When Tl<sub>2</sub>TiO<sub>3</sub> (Cmcm, no. 63) is calculated with r²SCAN+rVV10, the theoretical smallest direct gap is 2.68 eV.
We ran DD-r²SCANH with spin-orbit coupling on Tl<sub>4</sub>MoO<sub>5</sub> (C2, no. 5) and found that its theoretical energy band gap is 2.79 eV.
We ran r2SCAN on CaInAl (P63mc) and found that its net magnetization is 0.00 Bohr magnetons per atom.
When double perovskite Sr<sub>2</sub>ZnTeO<sub>6</sub> (I4/m, no. 87) is calculated with HSE06, the formation enthalpy is -2.05 eV per atom.
When LiCd2SbI2 (I-4m2) is calculated with perturbation theory for the dielectric response (r²SCAN), the optical dielectric constant entering the Fröhlich polaron model is 5.85.
When ScZrS<sub>2</sub> (P6<sub>3</sub>/mmc, no. 194) is calculated with anisotropic Eliashberg theory in r²SCAN, the T<sub>c</sub> (anisotropic Eliashberg, r2SCAN) is 0.0 K.
When ScVO4 (I41/amd) is measured, the density is 3600 kg/m³, or 3.6 g/cm³. We ran r²SCAN+rVV10 on ScVO<sub>4</sub> (P2/c, no. 13) and found that its crystallographic density D<sub>x</sub> is 4.39 g/cm^3, its decomposition energy ΔE<sub>d</sub> (compound minus competing phases) is 39 meV atom⁻¹ and its cohesive energy E<sub>c</sub> is 6.57 eV per atom.
When SrBiI (P4/nmm) is calculated with r²SCAN+rVV10, the lowest optical phonon frequency at Γ is -102 cm^-1 and the frequency of the highest optical mode at q = 0 neglecting LO–TO splitting is 128 cm^-1.
When Li<sub>4</sub>WO<sub>5</sub> (P-1, no. 2) is calculated with HSE06 (remark: without LO-TO splitting), the highest Γ-point phonon frequency is 862 cm^-1.
When NaTh2Se4S2 (Immm) is calculated with r²SCAN+rVV10, the theoretical energy band gap is 0.00 eV.
In experiments on K2LiAlF6 (high-temperature form, P3m1), the density is 2.996 g/cm³ (single crystal, directly measured density). When cubic K2LiAlF6 (Fm-3m) is calculated with r2SCAN, the crystallographic density D<sub>x</sub> is 3.15 g/cm^3, the decomposition energy ΔE<sub>d</sub> (compound minus competing phases) is -42 meV atom⁻¹ and the cohesive energy E<sub>c</sub> is 4.71 eV per atom.
When InS (R-3m, no. 166) is calculated with r²SCAN+rVV10, the net magnetization is 0.00 Bohr magnetons per atom.